Simulation summary

(221)-oriented NiNb4Ge surface (P4/mcc), no spin by r2SCAN => surface energy per unit area 2.48 J m⁻²
(01-18)-oriented RuMoNb6 surface (R-3m) by r2SCAN+rVV10 => surface energy per unit area 2.81 J m⁻²
(112)-oriented Ta3Ti5Ra3LiO21 surface (Cmc21) by r2SCAN => surface energy per unit area 1.05 J m⁻²
(101)-oriented ordered KSb0.5As0.5 surface (P21/c) by r2SCAN+rVV10 => surface energy per unit area 0.28 J m⁻²
(010)-oriented PtMn3Ti4 surface (Pmmm) by r2SCAN => surface energy per unit area 1.99 J m⁻²
(010)-oriented marcasite-type ruthenium diarsenide surface by r2SCAN => surface energy per unit area 1.44 J m⁻²
(100)-oriented Cd4OF6 surface (P42/nmc) by r2SCAN => surface energy per unit area 0.71 J m⁻²
MgZnS2 (Pna21), (320) surface by r2SCAN => surface energy per unit area 0.56 J m⁻²
InAlSb2 (P-4m2), (113) surface by r2SCAN+rVV10 => surface energy per unit area 0.73 J m⁻²
(2-1-14)-oriented Ti6ON surface (P-31c) by r2SCAN => surface energy per unit area 2.32 J m⁻²
(111)-oriented Al4Au3Th2Si2 surface (Cmmm) by r2SCAN => surface energy per unit area 1.53 J m⁻²
RbSrNb2O6 (P4/mmm), (001) surface by r2SCAN => surface energy per unit area 0.84 J m⁻²
(111)-oriented beta-copper pyrovanadate surface by r2SCAN => surface energy per unit area 0.62 J m⁻²
Sc4GaS3 (P63/mmc), (10-11) surface by r2SCAN => surface energy per unit area 0.90 J m⁻²
La4N3F (Cmmm), (110) surface by r2SCAN => surface energy per unit area 1.04 J m⁻²
(10-1)-oriented Al3Cu7Th2 surface (P2/m) by r2SCAN => surface energy per unit area 1.57 J m⁻²
(105)-oriented Bi2CdSr surface (I4/mmm) by r2SCAN => surface energy per unit area 0.45 J m⁻²
CaHf4Se8 (R-3m), (0001) surface by r2SCAN => surface energy per unit area 0.33 J m⁻²
(110)-oriented fcc rhodium surface by r2SCAN => surface energy per unit area 2.66 J m⁻²
Ag2MoO4 (Fd-3m), (210) surface by r2SCAN => surface energy per unit area 0.48 J m⁻²
Zr4NiCu (I422), (110) surface, no spin by r2SCAN => surface energy per unit area 1.94 J m⁻²
(110)-oriented Al2Mg5Te8 surface (I-4m2) by r2SCAN => surface energy per unit area 0.38 J m⁻²
(51-2)-oriented Ga2Mg3La surface (C2/m) by r2SCAN => surface energy per unit area 0.91 J m⁻²
(011)-oriented HfCuKS3 surface (Cmcm) by r2SCAN => surface energy per unit area 0.49 J m⁻²
(301)-oriented WTa4 surface (I4/m) by r2SCAN+rVV10 => surface energy per unit area 3.34 J m⁻²
Hf3Si (Cmcm), (010) surface by r2SCAN => surface energy per unit area 1.90 J m⁻²
(112)-oriented Ta3Ti5Sr3LiO21 surface (Cmc21) by r2SCAN => surface energy per unit area 1.07 J m⁻²
(113)-oriented Mo2W surface (Fmmm) by r2SCAN => surface energy per unit area 3.19 J m⁻²
(0001)-oriented Dy2GeBr2 surface (P-3m1) by r2SCAN+rVV10 => surface energy per unit area 0.11 J m⁻²
Zr2NiAl3 (R-3m), (01-15) surface, no spin by PBEsol => surface energy per unit area 2.03 J m⁻²
(010)-oriented ZnCsI3 surface (Cmc21) by r2SCAN+rVV10 => surface energy per unit area 0.13 J m⁻²
AlS (R3m), (0001) surface by r2SCAN+rVV10 => surface energy per unit area 0.12 J m⁻²